Computed values

| Formula | Space group | Method | Remark | Theoretical band gap [eV] | measured |
|---|---|---|---|---|---|
| orthorhombic BrF5 | No. 36 | HSE06 | - | 5.3 | - |
| C4H3CuI2N2 | P21/c | HSE06 | - | 1.9 | - |
| C36H34CoN2O6 | P-1 | HSE06 | - | 2.6 | - |
| Mg6CrVO8 | P4/mmm | HSE06 | - | 1.4 | - |
| orthorhombic barium phosphide (Ba11P10) | No. 71 | HSE06 | - | 1.2 | - |
| Li6AgF12 | R-3 | HSE06 | - | 0.3 | - |
| thortveitite-type In2Ge2O7 | - | HSE06 | - | 3.9 | band gap 4.43 eV |
| rhombohedral Te4O9 | No. 148 | HSE06 | - | 3.6 | - |
| petedunnite (CaZnSi2O6) | - | GW (G0W0@r2SCAN) | - | 7.3 | - |
| monoclinic indium chromium zirconium sulfide (In3CrZr3S8) | No. 11 | HSE06 | - | 0.0 | - |
| orthorhombic PrCo2Ga8 intermetallic | No. 55 | r2SCAN | 4f levels left out | 0.0 | - |
| monoclinic barium erbium rhenium nitride (BaErReN4) | No. 11 | HSE06 | 4f levels left out | 3.2 | - |
| hexagonal Sc6CoAl2 intermetallic | No. 189 | r2SCAN | - | 0.0 | - |
| monoclinic Ca4ZnFe3Si8O24 | No. 3 | HSE06 | - | 3.5 | - |
| orthorhombic La2RhAu intermetallic | No. 38 | r2SCAN | - | 0.0 | - |
| monoclinic cesium beryllium titanium telluride (CsBeTiTe3) | No. 11 | HSE06 | - | 0.9 | - |
| orthorhombic K4Au2SbAs | No. 38 | HSE06 | - | 1.5 | - |
| tetragonal potassium thallium bromide (KTlBr2) | No. 123 | r2SCAN+rVV10 | - | 2.7 | - |
| YGaO3 | C2/c | HSE06 | - | 5.1 | - |
| hexagonal titanium tantalum sulfide (TiTa4S8) | No. 194 | r2SCAN | - | 0.0 | - |
| orthorhombic sodium lithium yttrium sulfide (NaLiY2S4) | No. 74 | HSE06 | - | 3.0 | - |
| Ca5Ge2As6 | Pbam | r2SCAN | - | 0.2 | - |
| RbDyMgTe3 | Cmcm | HSE06 | 4f levels left out | 2.3 | - |
| La2FeC | Immm | HSE06 | - | 0.0 | - |